Simulation summary

| formula | symmetry | functional | result |
|---|---|---|---|
| MgHf2Co3 | P4/mmm, #123 | r2SCAN | elastic modulus c11 206 GPa; elastic modulus c12 66.4 GPa; elastic modulus c13 67.1 GPa; elastic modulus c33 199 GPa; elastic modulus c44 66.1 GPa; elastic modulus c66 88.1 GPa |
| MgAg3Zn4 | Immm | r2SCAN | elastic modulus c11 95.2 GPa; elastic modulus c12 86.4 GPa; elastic modulus c13 89.8 GPa; elastic modulus c22 107 GPa; elastic modulus c23 84.1 GPa; elastic modulus c33 105 GPa |